Simulation summary

formula  theory  volume at 300 K with vibrations by PBEsol [Å³ per atom]
C15 CaNi$_2$  PBEsol, at 300 K with vibrations  14.91